DFT results

We ran r²SCAN on LiSn3 [Pm-3m] and found that its net magnetization is 0.0 μ_B/atom. We ran r²SCAN on beta-ThNi2P2 and found that its net magnetization is 0.0 μ_B/atom. When Ti4CuH5 (titanium copper hydride) [I-4m2] is calculated with r²SCAN, the net magnetization is 0.0 μ_B/atom. When K3PtH6 (potassium platinum hydride) [P-3m1] is calculated with HSE, the net magnetization is 0.0 μ_B/atom.